Pt_3/ML-MoSe2 (ML = monolayer), lowest in energy among the heaped or upright isomers
functional: r²SCAN+rVV10
shortest Pt-Pt distance within the cluster: 2.45 Å
shortest distance to a surface Se atom: 2.45 Å
net Bader charge on the cluster: -0.23 e
net Hirshfeld spin moment on the cluster: 0.0 μB
adhesion energy against the free cluster frozen in this shape (positive if bound): 3.20 eV

Pt2 cluster adsorbed on clean RuAl(110), most stable isomer lying flat on the surface
functional: DFT-PBEsol
shortest Pt-Pt distance within the cluster: 2.74 Å
shortest distance to a surface Al atom: 2.36 Å
net Bader charge on the cluster: -1.70 e
net Hirshfeld spin moment on the cluster: 0.0 μB
adhesion energy against the free cluster frozen in this shape (positive if bound): 9.20 eV

2-atom Pt cluster on the hydroxylated m-HfO2 (-111) surface, with terminal and bridging OH coverages of 2.3 and 2.3 nm⁻², lowest in energy among the heaped or upright isomers
functional: r²SCAN+rVV10
shortest Pt-Pt distance within the cluster: 2.31 Å
shortest distance to a surface O atom: 1.99 Å
net Bader charge on the cluster: -0.11 e
net Hirshfeld spin moment on the cluster: 1.9 μB
adhesion energy against the free cluster frozen in this shape (positive if bound): 2.69 eV